Computed values

When Na2Pb3Br8 (space group C2/m) is calculated with r²SCAN shifted to the HSE06 gap + spin-orbit coupling, the onset of direct absorption at 1 per μm is 3.27 eV, the theoretical onset above band gap is 0.04 eV, the onset of direct absorption at 10 per μm is 3.65 eV, the direct absorption at 589 nm is 0.00 per μm and the efficiency of an ideal solar cell 0.5 μm thick by direct absorption is 2.4 %. When F4Na2Sr (space group I4_1/amd) is calculated with r²SCAN shifted to the HSE06 gap, the onset of direct absorption at 1 per μm is 8.43 eV, the theoretical onset above band gap is 0.03 eV, the onset of direct absorption at 10 per μm is 9.32 eV, the direct absorption at 589 nm is 0.00 per μm and the efficiency of an ideal solar cell 0.5 μm thick by direct absorption is 0.0 %. When Ho2NiB4O10 (space group P21/c) is calculated with r²SCAN+U shifted to the HSE06 gap (remark: 4f levels left out), the onset of direct absorption at 1 per μm is 5.72 eV, the theoretical onset above band gap is 0.46 eV, the onset of direct absorption at 10 per μm is 6.22 eV, the direct absorption at 589 nm is 0.00 per μm and the efficiency of an ideal solar cell 0.5 μm thick by direct absorption is 0.0 %. We ran r²SCAN shifted to the HSE06 gap on B2O5Sr2 (space group Immm) and found that its onset of direct absorption at 1 per μm is 6.31 eV, its theoretical onset above band gap is 1.55 eV, its onset of direct absorption at 10 per μm is 7.19 eV, its direct absorption at 589 nm is 0.00 per μm and its efficiency of an ideal solar cell 0.5 μm thick by direct absorption is 0.0 %. When Cs4O19S4V2 (space group P-1) is calculated with r²SCAN shifted to the HSE06 gap, the onset of direct absorption at 1 per μm is 3.40 eV, the theoretical onset above band gap is 0.01 eV, the onset of direct absorption at 10 per μm is 3.84 eV, the direct absorption at 589 nm is 0.00 per μm and the efficiency of an ideal solar cell 0.5 μm thick by direct absorption is 0.7 %. We ran r²SCAN shifted to the HSE06 gap on CuK2O8Se2 (space group P-1) and found that its onset of direct absorption at 1 per μm is 4.68 eV, its theoretical onset above band gap is 0.58 eV, its onset of direct absorption at 10 per μm is 5.17 eV, its direct absorption at 589 nm is 0.00 per μm and its efficiency of an ideal solar cell 0.5 μm thick by direct absorption is 0.0 %. When CdLi2O12P4 (space group Pnma) is calculated with r²SCAN shifted to the HSE06 gap, the onset of direct absorption at 1 per μm is 7.24 eV, the theoretical onset above band gap is 0.51 eV, the onset of direct absorption at 10 per μm is 8.21 eV, the direct absorption at 589 nm is 0.00 per μm and the efficiency of an ideal solar cell 0.5 μm thick by direct absorption is 0.0 %. We ran r²SCAN+U shifted to the HSE06 gap on Ni2O8P2Sr (space group R-3) and found that its onset of direct absorption at 1 per μm is 5.62 eV, its theoretical onset above band gap is 0.00 eV, its onset of direct absorption at 10 per μm is 5.75 eV, its direct absorption at 589 nm is 0.00 per μm and its efficiency of an ideal solar cell 0.5 μm thick by direct absorption is 0.0 %. We ran r²SCAN shifted to the HSE06 gap on BaSrYSbO6 (space group P222) and found that its onset of direct absorption at 1 per μm is 6.16 eV, its theoretical onset above band gap is 0.56 eV, its onset of direct absorption at 10 per μm is 6.63 eV, its direct absorption at 589 nm is 0.00 per μm and its efficiency of an ideal solar cell 0.5 μm thick by direct absorption is 0.0 %. When NaSrYH6 (space group P3) is calculated with r²SCAN shifted to the HSE06 gap, the onset of direct absorption at 1 per μm is 4.73 eV, the theoretical onset above band gap is 0.67 eV, the onset of direct absorption at 10 per μm is 4.79 eV, the direct absorption at 589 nm is 0.00 per μm and the efficiency of an ideal solar cell 0.5 μm thick by direct absorption is 0.0 %. When IO6Rb2Y (space group R-3m) is calculated with r²SCAN shifted to the HSE06 gap, the onset of direct absorption at 1 per μm is 4.63 eV, the theoretical onset above band gap is 0.68 eV, the onset of direct absorption at 10 per μm is 4.99 eV, the direct absorption at 589 nm is 0.00 per μm and the efficiency of an ideal solar cell 0.5 μm thick by direct absorption is 0.0 %. We ran r²SCAN+U shifted to the HSE06 gap on O7P2V (space group P-1) and found that its onset of direct absorption at 1 per μm is 2.98 eV, its theoretical onset above band gap is 0.07 eV, its onset of direct absorption at 10 per μm is 4.22 eV, its direct absorption at 589 nm is 0.00 per μm and its efficiency of an ideal solar cell 0.5 μm thick by direct absorption is 3.1 %. We ran r²SCAN shifted to the HSE06 gap + spin-orbit coupling on Cl5CsSrTl2 (space group Immm) and found that its onset of direct absorption at 1 per μm is 4.65 eV, its theoretical onset above band gap is 0.01 eV, its onset of direct absorption at 10 per μm is 4.89 eV, its direct absorption at 589 nm is 0.00 per μm and its efficiency of an ideal solar cell 0.5 μm thick by direct absorption is 0.0 %. We ran r²SCAN shifted to the HSE06 gap on Yb(CH3ON)2(HCO2)3 (space group C2) and found that its onset of direct absorption at 1 per μm is 4.48 eV, its theoretical onset above band gap is 0.03 eV, its onset of direct absorption at 10 per μm is 8.91 eV, its direct absorption at 589 nm is 0.00 per μm and its efficiency of an ideal solar cell 0.5 μm thick by direct absorption is 0.0 %. When CsO6ScSe2 (space group Pnma) is calculated with r²SCAN shifted to the HSE06 gap, the onset of direct absorption at 1 per μm is 5.90 eV, the theoretical onset above band gap is 0.05 eV, the onset of direct absorption at 10 per μm is 5.99 eV, the direct absorption at 589 nm is 0.00 per μm and the efficiency of an ideal solar cell 0.5 μm thick by direct absorption is 0.0 %. When C2H6AuO2PS2 (space group P-1) is calculated with r²SCAN+rVV10 shifted to the HSE06 gap, the onset of direct absorption at 1 per μm is 3.27 eV, the theoretical onset above band gap is 0.00 eV, the onset of direct absorption at 10 per μm is 3.27 eV, the direct absorption at 589 nm is 0.00 per μm and the efficiency of an ideal solar cell 0.5 μm thick by direct absorption is 2.5 %. When C17H13NO4 (space group P2_1) is calculated with r²SCAN+rVV10 shifted to the HSE06 gap, the onset of direct absorption at 1 per μm is 3.59 eV, the theoretical onset above band gap is 0.05 eV, the onset of direct absorption at 10 per μm is 3.59 eV, the direct absorption at 589 nm is 0.00 per μm and the efficiency of an ideal solar cell 0.5 μm thick by direct absorption is 0.9 %. When Br3CsRb2 (space group Immm) is calculated with r²SCAN+rVV10 shifted to the HSE06 gap, the onset of direct absorption at 1 per μm is 5.53 eV, the theoretical onset above band gap is 0.02 eV, the onset of direct absorption at 10 per μm is 6.35 eV, the direct absorption at 589 nm is 0.00 per μm and the efficiency of an ideal solar cell 0.5 μm thick by direct absorption is 0.0 %. We ran r²SCAN+rVV10 shifted to the HSE06 gap on C28H18N4O8Zn2 (space group P-1) and found that its onset of direct absorption at 1 per μm is 4.04 eV, its theoretical onset above band gap is 0.01 eV, its onset of direct absorption at 10 per μm is 4.53 eV, its direct absorption at 589 nm is 0.00 per μm and its efficiency of an ideal solar cell 0.5 μm thick by direct absorption is 0.0 %. We ran r²SCAN shifted to the HSE06 gap on Na2Cd(SO4)2·2H2O (space group P2_1/c) and found that its onset of direct absorption at 1 per μm is 6.95 eV, its theoretical onset above band gap is 0.80 eV, its onset of direct absorption at 10 per μm is 8.10 eV, its direct absorption at 589 nm is 0.00 per μm and its efficiency of an ideal solar cell 0.5 μm thick by direct absorption is 0.0 %. We ran r²SCAN shifted to the HSE06 gap on MgAu2(SO4)4 (space group Fdd2) and found that its onset of direct absorption at 1 per μm is 3.71 eV, its theoretical onset above band gap is 0.12 eV, its onset of direct absorption at 10 per μm is 3.80 eV, its direct absorption at 589 nm is 0.00 per μm and its efficiency of an ideal solar cell 0.5 μm thick by direct absorption is 0.6 %. We ran r²SCAN shifted to the HSE06 gap on B4F2Nd4O11 (space group C2/c) (remark: 4f levels left out) and found that its onset of direct absorption at 1 per μm is 6.97 eV, its theoretical onset above band gap is 0.12 eV, its onset of direct absorption at 10 per μm is 7.50 eV, its direct absorption at 589 nm is 0.00 per μm and its efficiency of an ideal solar cell 0.5 μm thick by direct absorption is 0.0 %. We ran r²SCAN+U shifted to the HSE06 gap on Ca2ErO6U (space group R3) (remark: 4f levels left out) and found that its onset of direct absorption at 1 per μm is 4.29 eV, its theoretical onset above band gap is 0.23 eV, its onset of direct absorption at 10 per μm is 5.70 eV, its direct absorption at 589 nm is 0.00 per μm and its efficiency of an ideal solar cell 0.5 μm thick by direct absorption is 0.0 %. We ran r²SCAN+rVV10 shifted to the HSE06 gap on HgC2NH8Br3 (space group P21/m) and found that its onset of direct absorption at 1 per μm is 3.93 eV, its theoretical onset above band gap is 0.10 eV, its onset of direct absorption at 10 per μm is 4.12 eV, its direct absorption at 589 nm is 0.00 per μm and its efficiency of an ideal solar cell 0.5 μm thick by direct absorption is 0.1 %.